DFT results

Task: estimate the r2SCAN meta-GGA result for interstitial H at the asymmetric 52.2° grain boundary (3 -4 0)/(2 -11 10) (Σ75) in bcc Mo (site ranked 3 of 210 from the most stable by a learned potential, 0.67 solute atoms per nm²).
Answer: closest H-Mo approach 1.93 angstrom, Bader charge of the H solute -0.44 e and Voronoi atomic volume at the hydrogen solute 12.3 Å3